With r²SCAN, we obtain for orthorhombic PtLa (Pnma, No. 62) a mean Bader charge on lanthanum atoms of 1.50 e and a mean Bader charge on platinum atoms of -1.50 e.
Calculations on hexagonal AlZrB4 (P6/mmm, No. 191) with r²SCAN yield a mean Bader charge on zirconium atoms of 1.50 e, a mean Bader charge on aluminum atoms of 2.36 e and a mean Bader charge on boron atoms of -0.97 e.
With r²SCAN+U, we obtain for BaLaCrTiO6 (Pmma) a mean Bader charge on barium atoms of 1.57 e, a mean Bader charge on lanthanum atoms of 2.17 e, a mean Bader charge on chromium atoms of 1.87 e, a mean Bader charge on titanium atoms of 2.36 e and a mean Bader charge on oxygen atoms of -1.33 e.
With r²SCAN, we obtain for tetragonal Co4Yb5Ge10 (P4/mbm, No. 127) a mean Bader charge on ytterbium atoms of 1.43 e, a mean Bader charge on cobalt atoms of -0.47 e and a mean Bader charge on germanium atoms of -0.53 e.
With r²SCAN, we obtain for MoO3 (P-1) a mean Bader charge on molybdenum atoms of 2.87 e and a mean Bader charge on oxygen atoms of -0.96 e.
Calculations on tetragonal Ni6Ca2P5 (I4/mmm, No. 139) with r²SCAN yield a mean Bader charge on calcium atoms of 1.36 e, a mean Bader charge on nickel atoms of 0.09 e and a mean Bader charge on phosphorus atoms of -0.65 e.
Calculations on orthorhombic BaSbO4B (Pnma, No. 62) with r²SCAN yield a mean Bader charge on barium atoms of 1.66 e, a mean Bader charge on antimony atoms of 1.85 e, a mean Bader charge on boron atoms of 2.40 e and a mean Bader charge on oxygen atoms of -1.48 e.
With r²SCAN, we obtain for tetragonal Ga4V2Y (I4/mmm, No. 139) a mean Bader charge on yttrium atoms of 1.57 e, a mean Bader charge on vanadium atoms of 0.66 e and a mean Bader charge on gallium atoms of -0.72 e.
With r²SCAN, we obtain for TlCuSe2 (I-42d) a mean Bader charge on thallium atoms of 0.70 e, a mean Bader charge on copper atoms of 0.44 e and a mean Bader charge on selenium atoms of -0.57 e.
With r²SCAN, we obtain for hexagonal GaRuNb (P-62m, No. 189) a mean Bader charge on niobium atoms of 1.16 e, a mean Bader charge on ruthenium atoms of -1.15 e and a mean Bader charge on gallium atoms of -0.02 e.
Calculations on cubic Sn3RuLa (Pm-3n, No. 223) with r²SCAN yield a mean Bader charge on lanthanum atoms of 1.44 e, a mean Bader charge on ruthenium atoms of -0.92 e and a mean Bader charge on tin atoms of -0.17 e.
With r²SCAN, we obtain for monoclinic GePN3 (P2_1, No. 4) a mean Bader charge on germanium atoms of 2.23 e, a mean Bader charge on phosphorus atoms of 3.62 e and a mean Bader charge on nitrogen atoms of -1.95 e.